DFT results

crystal	symmetry	case	method	remark	result
tetragonal Nb₄Fe₂NiPtSn₄	I4̄, no. 82	-	r2SCAN meta-GGA	-	mean atomic volume 18.3 Å3/atom
rhombohedral Al₆C₃N₂	R3̄m, no. 166	Te incorporated on the N sublattice, on 1 of 8 sublattice sites	HSE06 hybrid DFT	-	calculated largest gap near EF 0.404 eV; calculated ε(lowest unoccupied) − ε(highest occupied) 0.000 eV
trigonal Ag₈Cu	P3̄1m, no. 162	-	GGA-PBEsol	-	mean atomic volume 16.1 Å3/atom
tetragonal Hg₃STe₂	I4̄m2, no. 119	-	PET-OMat-S (machine-learned potential)	without LO-TO splitting	highest-frequency Γ mode without LO–TO splitting 193 cm⁻¹
HfSnPtS₆	-	Sb incorporated on the Pt sublattice in a sheet, on 1 of 4 sublattice sites	HSE12	-	electron affinity (EA) 5.67 eV
cubic Pt₇Cu	Fm3̄m, no. 225	Bi incorporated on the Cu sublattice, on 1 of 4 sublattice sites	HISS	-	N(E) within ~0.4 eV of EF 0.764 states/eV per atom
orthorhombic Rb₂AgBr₃	Pnma, no. 62	Hg incorporated on the Ag sublattice, on 1 of 8 sublattice sites	PET-OMat-S (machine-learned potential)	-	substitution energy E_sub 0.74 eV
KLi2LuSb2	P-3m1	(11-20) surface, 4.6 Å film	HSE06 hybrid DFT	-	mean NN distance 2.953 Å; geometric slab thickness excluding atomic radii 3.969 Å; minimum atomic pair distance r_min 2.781 Å